wz-AlN, (0001)-oriented film, -2% biaxial strain by r2SCAN (remark: not checked against measurements) → static k value perpendicular to the c-axis at fixed strain 7.47, static dielectric constant parallel to c at constant strain, ε_∥^S 8.84
lanthanum-doped wurtzite Al0.75Sc0.25N (8.33% of cation sites), (0001) epitaxial film, -2% biaxial strain, alloy modeled by one Al32Sc12La4N48 SQS by r2SCAN+rVV10 (remark: not checked against measurements) → static k value perpendicular to the c-axis at fixed strain 10.71, static dielectric constant parallel to c at constant strain, ε_∥^S 13.88
wurtzite-structure AlN containing 8.33 at.% zinc and 8.33 at.% titanium relative to total cations, (0001) epitaxial film, -1% biaxial strain, alloy modeled by one Al40Zn4Ti4N48 SQS by r2SCAN+rVV10 (remark: not checked against measurements) → static k value perpendicular to the c-axis at fixed strain 8.59, static dielectric constant parallel to c at constant strain, ε_∥^S 11.06
w-Al0.75Sc0.25N:(Hf,C) with Hf substituting 2.08% of cations and C substituting 2.08% of anions, zero pressure, one Al35Sc12HfCN47 SQS by LDA → static k value perpendicular to the c-axis at fixed strain 9.55, static dielectric constant parallel to c at constant strain, ε_∥^S 13.53
scandium-doped wurtzite AlN (33.3% of cation sites), (0001) epitaxial film, -1% biaxial strain, alloy modeled by one Al32Sc16N48 SQS by r2SCAN+rVV10 (remark: not checked against measurements) → static k value perpendicular to the c-axis at fixed strain 9.31, static dielectric constant parallel to c at constant strain, ε_∥^S 12.20
wurtzite GaN with Zn on 6.25% of the cation sites and compensating vacancies on 2.08% of the N sites, stress-free, one quasi-random Ga45Zn3N47 cell by r2SCAN (remark: not checked against measurements) → static k value perpendicular to the c-axis at fixed strain 9.83, static dielectric constant parallel to c at constant strain, ε_∥^S 10.69
wurtzite GaN with Sc on 16.7% of the cation sites, (0001) film at +1% biaxial strain, one quasi-random Ga40Sc8N48 cell by LDA (remark: not checked against measurements) → static k value perpendicular to the c-axis at fixed strain 10.60, static dielectric constant parallel to c at constant strain, ε_∥^S 12.35
gadolinium-doped wurtzite AlN (4.17% of cation sites), zero pressure, one Al46Gd2N48 SQS by PBEsol → static k value perpendicular to the c-axis at fixed strain 8.69, static dielectric constant parallel to c at constant strain, ε_∥^S 10.34
wurtzite Al0.67Sc0.33N with Mg on 12.5% of the cation sites and compensating vacancies on 4.17% of the N sites, stress-free, one quasi-random Al26Sc16Mg6N46 cell by LDA → static k value perpendicular to the c-axis at fixed strain 10.27, static dielectric constant parallel to c at constant strain, ε_∥^S 16.24
wurtzite GaN with Li on 2.08% of the cation sites and Ti on 4.17% of the cation sites, stress-free, one quasi-random Ga45Ti2LiN48 cell by PBEsol (remark: not checked against measurements) → static k value perpendicular to the c-axis at fixed strain 10.57, static dielectric constant parallel to c at constant strain, ε_∥^S 11.90
dysprosium-doped wurtzite GaN (16.7% of cation sites), zero pressure, one Ga40Dy8N48 SQS by r2SCAN+rVV10 (remark: not checked against measurements) → static k value perpendicular to the c-axis at fixed strain 10.57, static dielectric constant parallel to c at constant strain, ε_∥^S 12.36
wurtzite Al0.75Sc0.25N with Si on 6.25% of the cation sites and compensating vacancies on 2.08% of the cation sites, (0001) film at +3% biaxial strain, one quasi-random Al32Sc12Si3N48 cell by PBEsol (remark: not checked against measurements) → static k value perpendicular to the c-axis at fixed strain 10.34, static dielectric constant parallel to c at constant strain, ε_∥^S 17.14
Sc-doped wurtzite AlN (41.7% of cations replaced), dopants in full columns along [0001], fully relaxed Al28Sc20N48 supercell by LDA → static k value perpendicular to the c-axis at fixed strain 10.29, static dielectric constant parallel to c at constant strain, ε_∥^S 15.66
lutetium-doped wurtzite AlN (8.33% of cation sites), zero pressure, one Al44Lu4N48 SQS by r2SCAN+rVV10 → static k value perpendicular to the c-axis at fixed strain 8.18, static dielectric constant parallel to c at constant strain, ε_∥^S 9.93
wurtzite GaN with B on 16.7% of the cation sites, (0001) film at +1% biaxial strain, one quasi-random Ga40B8N48 cell by r2SCAN (remark: not checked against measurements; linear only in small fields) → static k value perpendicular to the c-axis at fixed strain 10.70, static dielectric constant parallel to c at constant strain, ε_∥^S 12.14
scandium-doped wurtzite AlN (25% of cation sites), (0001) epitaxial film, +2% biaxial strain, alloy modeled by one Al36Sc12N48 SQS by r2SCAN+rVV10 (remark: not checked against measurements) → static k value perpendicular to the c-axis at fixed strain 9.35, static dielectric constant parallel to c at constant strain, ε_∥^S 13.39
wurtzite-structure AlN containing 4.17 at.% beryllium and 4.17 at.% hafnium relative to total cations, zero pressure, one Al44Be2Hf2N48 SQS by r2SCAN → static k value perpendicular to the c-axis at fixed strain 8.22, static dielectric constant parallel to c at constant strain, ε_∥^S 9.86
wurtzite-structure AlN containing 8.33 at.% beryllium and 8.33 at.% hafnium relative to total cations, zero pressure, one Al40Be4Hf4N48 SQS by HSE06 → static k value perpendicular to the c-axis at fixed strain 8.68, static dielectric constant parallel to c at constant strain, ε_∥^S 14.61
wz-Al0.67Sc0.33N containing substitutional C and O at anion-site fractions of 4.17% and 4.17%, respectively, zero pressure, one Al32Sc16C2N44O2 SQS by r2SCAN+rVV10 → static k value perpendicular to the c-axis at fixed strain 9.58, static dielectric constant parallel to c at constant strain, ε_∥^S 14.10
wurtzite-structure GaN containing 4.17 at.% strontium and 4.17 at.% silicon relative to total cations, zero pressure, one Ga44Sr2Si2N48 SQS by r2SCAN+rVV10 (remark: not checked against measurements) → static k value perpendicular to the c-axis at fixed strain 9.90, static dielectric constant parallel to c at constant strain, ε_∥^S 10.97
wurtzite-structure ZnO containing 16.7 at.% lithium and 16.7 at.% indium relative to total cations, zero pressure, one Zn32Li8In8O48 SQS by r2SCAN (remark: not checked against measurements) → static k value perpendicular to the c-axis at fixed strain 9.87, static dielectric constant parallel to c at constant strain, ε_∥^S 13.03
wz-GaN, (0001)-oriented film, +1% biaxial strain by PBEsol (remark: not checked against measurements) → static k value perpendicular to the c-axis at fixed strain 10.44, static dielectric constant parallel to c at constant strain, ε_∥^S 11.33
wurtzite-structure ZnO containing 4.17 at.% sodium and 4.17 at.% aluminum relative to total cations, zero pressure, one Zn44Na2Al2O48 SQS by PBEsol (remark: not checked against measurements) → static k value perpendicular to the c-axis at fixed strain 9.59, static dielectric constant parallel to c at constant strain, ε_∥^S 10.49
boron-doped wurtzite AlN (16.7% of cation sites), zero pressure, one Al40B8N48 SQS by HSE06 → static k value perpendicular to the c-axis at fixed strain 8.45, static dielectric constant parallel to c at constant strain, ε_∥^S 9.84